Calculated properties

Q: What does DFT-r2SCAN give for Er-124 (Ba2ErCu4O8)?
A: The elastic tensor component C11 is 293 GPa, the elastic tensor component C12 is 77.7 GPa, the elastic tensor component C13 is 114 GPa, the elastic tensor component C22 is 151 GPa, the elastic tensor component C23 is 55.9 GPa and the elastic tensor component C33 is 202 GPa.

Q: What does DFT-r2SCAN give for TiNiCuAl (F-43m, cubic) (remark: metallic, and in good metals electrons carry most of the heat)?
A: The electronic thermal conductivity from the Wiedemann–Franz law at 300 K is 22 W/m-K, the B/G is 2.32, the P-wave velocity VP is 6.42 km s⁻¹, the shear sound velocity is 3.36 km s⁻¹, the average sound velocity is 3.75 km s⁻¹, the Debye temperature (ΘD) is 477 K and the minimal lattice thermal conductivity (k_min) is 1.3 W/m-K.

Q: What does DFT-r2SCAN give for LaCoSi2 (Cmcm, orthorhombic) (remark: With all its spins parallel, the crystal lies 2.5 meV per spin above this order in r2SCAN, which is far less than in the model. So its spins don't follow the model, and none of these values can be relied on)?
A: The avg. spin mag. moment per Co (own + induced) is 0.48 Bohr magnetons.

Q: What does DFT-r2SCAN give for HfTiFeRu (P4mm, tetragonal)?
A: The V/N is 15.0 A^3/atom.

Q: What does r2SCAN+rVV10 give for MgHgI2 (R-3m, rhombohedral)?
A: The average QTAIM charge of Mg is 1.68 e, the average QTAIM charge of Hg is -0.01 e and the average QTAIM charge of I is -0.83 e.

Task: estimate the DFT-HSE06 result for Na4SeS (P4/mmm, tetragonal).
Answer: calculated band gap 3.20 eV

Q: What does DFT-r2SCAN give for CrNi15Al4 (P4/mmm, tetragonal)?
A: The net magnetization is 0.081 T and the spin polarisation at the Fermi level is -72 %.

Task: estimate the r2SCAN+U+rVV10 result for SrMnBr4 (Cccm, orthorhombic).
Answer: separation of the two highest valence bands in the VBM spin channel 0.04 eV

Q: What does r2SCAN+U+rVV10 give for CaMnInBr5 (C2/c, monoclinic)?
A: The abs(CQ) for Mn is 14.2 MHz, the highest zero-field quadrupole resonance frequency of the Mn nuclei is 4.14 MHz, the In-site Vzz is 6.46 ×10²¹ V/m², the In quadrupolar asymmetry parameter ηQ is 0.23, the abs(CQ) for In is 121 MHz and the highest zero-field quadrupole resonance frequency of the In nuclei is 20.0 MHz.

Task: estimate the DFT-r2SCAN result for Nb13Pt3 (Amm2, orthorhombic).
Answer: Nb 4d partial density of states at the Fermi level per eV per Nb atom 0.79 and Pt 5d partial density of states at the Fermi level per eV per Pt atom 0.45

Task: estimate the r2SCAN+rVV10 result for C7H7NO (P21/c).
Answer: N 2p electron count per atom (filled states) 3.0 and occupied N 2p band center relative to the valence band maximum -6.07 eV

Task: estimate the DFT-r2SCAN result for Ca2RhGa (P21/m).
Answer: Rh 4d electron count per atom (filled states) 8.8, occupied Rh 4d band centre relative to EF -2.15 eV, Ga 4s electron count per atom (filled states) 1.5, occupied Ga 4s band centre relative to EF -6.46 eV, Ga 4p electron count per atom (filled states) 2.7 and occupied Ga 4p band centre relative to EF -2.20 eV

Q: What does DFT-r2SCAN give for Hf3Co8In (P3m1, trigonal)?
A: The Drude plasma energy ħΩ_p is 2.43 eV, the root-mean-square Fermi velocity is 1.79 ×10⁵ m/s, the figure of merit ρ0λ is 17.2 ×10⁻¹⁶ Ω m², the smallest principal plasma frequency is 2.37 eV, the maximum Drude plasma frequency is 2.54 eV and the figure of merit ρλ along the optimal transport axis is 16.1 ×10⁻¹⁶ Ω m².

Task: estimate the DFT-r2SCAN result for Sr2MgPd3Zn4 (P-4m2, tetragonal).
Answer: calculated band gap 0.00 eV

Q: What does DFT-r2SCAN give for Ca2Pd2Pt (Immm, orthorhombic)?
A: The average QTAIM charge of Ca is 1.39 e, the average QTAIM charge of Pd is -0.83 e and the average QTAIM charge of Pt is -1.13 e.

Task: estimate the DFT-r2SCAN result for LaBiO2S (P3m1, trigonal).
Answer: La-site Vzz -1.88 ×10²¹ V/m², La quadrupolar asymmetry parameter ηQ 0.00, abs(CQ) for La 9.36 MHz, highest zero-field quadrupole resonance frequency of the La nuclei 2.01 MHz, Bi-site Vzz -7.45 ×10²¹ V/m² and Bi quadrupolar asymmetry parameter ηQ 0.00